{"compound": "Si dangling bond (backed by two Si and one O) with added F near the interface of SiO2 on Si(001) (model 3)", "system": "Si side of interface 2, d = 0.8 Å", "method": "DFT-HSE06", "remark": "one site in one model; the site was built around H, so may be tight; a lower structure may be missing; not checked against measurements", "binding energy (positive if bound) relative to interstitial F 8.1 Å into the Si (Fermi level at the VBM of Si) [eV]": 1.78, "binding energy (positive if bound) relative to interstitial F 8.1 Å into the Si (Fermi level at mid-gap of Si) [eV]": 2.89, "binding energy (positive if bound) relative to interstitial F 8.1 Å into the Si (Fermi level at the CBM of Si) [eV]": 3.01}